Calculated properties

## Ta5Ru6Sn (P2/m, no. 10)
r2SCAN meta-GGA results
real part of the dielectric constant at a wavelength of 633 nm: 12
optical dielectric constant (imaginary part, 633 nm): 29